r²SCAN gives Au3Ag2Pt2 [C2/m, #12] a permittivity at 633 nm (ε1) of -8.0 and a permittivity at 633 nm (ε2) of 19.
r²SCAN predicts that Lu4PdGa12 [Im-3m] has a permittivity at 633 nm (ε1) of -6.5 and a permittivity at 633 nm (ε2) of 27.
r²SCAN predicts that Pt2Pd2Fe [I4/mmm, #139] has a permittivity at 633 nm (ε1) of -18 and a permittivity at 633 nm (ε2) of 24.
r²SCAN predicts that Ta3Fe2Ru [P4/mmm] has a permittivity at 633 nm (ε1) of 6.3 and a permittivity at 633 nm (ε2) of 27.
r²SCAN gives Y2GeSi [Pmc21, #26] a permittivity at 633 nm (ε1) of 8.3 and a permittivity at 633 nm (ε2) of 13.
r²SCAN predicts that In3Nb12Si [Pmmm, #47] has a permittivity at 633 nm (ε1) of -0.24 and a permittivity at 633 nm (ε2) of 26.
r²SCAN predicts that LaY2Au2Zn2Si4 [Immm] has a permittivity at 633 nm (ε1) of 5.5 and a permittivity at 633 nm (ε2) of 18.
r²SCAN predicts that GaTiY2N [P4/mmm, #123] has a permittivity at 633 nm (ε1) of 3.3 and a permittivity at 633 nm (ε2) of 21.
r²SCAN gives Sc4In3Sn [Pmm2] a permittivity at 633 nm (ε1) of 2.4 and a permittivity at 633 nm (ε2) of 15.
r²SCAN gives Al4AuFe3 [P4/mmm, #123] a permittivity at 633 nm (ε1) of 0.58 and a permittivity at 633 nm (ε2) of 19.
r²SCAN gives CuIrCa4 [C2/c, #15] a permittivity at 633 nm (ε1) of -6.0 and a permittivity at 633 nm (ε2) of 10.
r2SCAN+rVV10 gives MgSb [Pnma] a permittivity at 633 nm (ε1) of 4.6 and a permittivity at 633 nm (ε2) of 1.9.
r²SCAN gives Bi2Ni2Ba [I4/mmm, #139] a permittivity at 633 nm (ε1) of -0.91 and a permittivity at 633 nm (ε2) of 11.
r²SCAN gives AlIn2Pt3Zr3 [Amm2, #38] a permittivity at 633 nm (ε1) of 9.3 and a permittivity at 633 nm (ε2) of 32.
r²SCAN gives ZnIn4Ga [I422] a permittivity at 633 nm (ε1) of -43 and a permittivity at 633 nm (ε2) of 19.
r²SCAN gives Cu3Pd9La [C2/m, #12] a permittivity at 633 nm (ε1) of -2.2 and a permittivity at 633 nm (ε2) of 21.
r²SCAN predicts that Sn3MgSc2 [C2/c, #15] has a permittivity at 633 nm (ε1) of 0.68 and a permittivity at 633 nm (ε2) of 30.
r²SCAN gives Ti3Ga2Al3 [Pmmm] a permittivity at 633 nm (ε1) of 2.5 and a permittivity at 633 nm (ε2) of 21.
r²SCAN predicts that AuRh2La4 [I-42d, #122] has a permittivity at 633 nm (ε1) of -1.3 and a permittivity at 633 nm (ε2) of 19.
r²SCAN predicts that RuNiLaAs2 [P4/nmm, #129] has a permittivity at 633 nm (ε1) of 5.7 and a permittivity at 633 nm (ε2) of 16.
r²SCAN predicts that PtPd6Mg [Fm-3m, #225] has a permittivity at 633 nm (ε1) of -15 and a permittivity at 633 nm (ε2) of 13.
r²SCAN gives Zn15Pd2Y2 [R-3m, #166] a permittivity at 633 nm (ε1) of -7.9 and a permittivity at 633 nm (ε2) of 14.
r²SCAN gives Pt4La2GeSi3 [P-4m2, #115] a permittivity at 633 nm (ε1) of -3.1 and a permittivity at 633 nm (ε2) of 13.
r²SCAN gives InNi5V [P4/mmm, #123] a permittivity at 633 nm (ε1) of -9.3 and a permittivity at 633 nm (ε2) of 45.
r²SCAN gives RuNb2Ta [P4/mmm, #123] a permittivity at 633 nm (ε1) of -2.8 and a permittivity at 633 nm (ε2) of 26.
r²SCAN gives La2AgSn8 [P4/mmm] a permittivity at 633 nm (ε1) of -20 and a permittivity at 633 nm (ε2) of 19.
r²SCAN gives GaNb6Ge [Pm-3, #200] a permittivity at 633 nm (ε1) of 2.0 and a permittivity at 633 nm (ε2) of 26.
r²SCAN gives PdRh2Y2 [P4/mbm, #127] a permittivity at 633 nm (ε1) of 1.6 and a permittivity at 633 nm (ε2) of 29.
r²SCAN predicts that Cu5Ni [C2/m, #12] has a permittivity at 633 nm (ε1) of -12 and a permittivity at 633 nm (ε2) of 16.
r²SCAN predicts that Mn2TaTi [P4/mmm, #123] has a permittivity at 633 nm (ε1) of 18 and a permittivity at 633 nm (ε2) of 25.
r²SCAN predicts that AlAu2Mg3 [Ibam, #72] has a permittivity at 633 nm (ε1) of -19 and a permittivity at 633 nm (ε2) of 12.
r²SCAN predicts that Ni4La3Si4 [Immm, #71] has a permittivity at 633 nm (ε1) of 0.80 and a permittivity at 633 nm (ε2) of 12.